r2SCAN+rVV10 run on Ti2BC(100) slab [No. 11], thickness t = 8.7 Å finished: workfunction = 3.22 eV
PBE+D3(BJ) run on WMoTe4 [Pmn21], sheet, 1 layer finished: workfunction = 4.41 eV
GGA-PBEsol run on CuO, (101) surface slab, ca. 8 Å thick (remark: doubtful: the cells may be in different spin or electronic states, so their differences needn't come from the stated change) finished: workfunction = 5.43 eV
GGA-PBEsol run on RuIr(11-20) slab [No. 187], thickness t = 4.1 Å finished: workfunction = 4.91 eV
BLYP run on MoN(10-10) slab [No. 194], thickness t = 4.9 Å finished: workfunction = 4.02 eV; vs measured: MoN (phase not stated): work function 5.33 eV (capacitor top electrode material)
PBE+D3(BJ) run on AgAu2(010) slab [No. 71], thickness t = 6.1 Å finished: workfunction = 4.74 eV
GGA-PBEsol run on TiGeSi(001) slab [No. 15], thickness t = 6.5 Å finished: workfunction = 4.04 eV
GGA-PBEsol run on ullmannite-type PdSbS(001) slab, thickness t = 6.3 Å finished: workfunction = 4.82 eV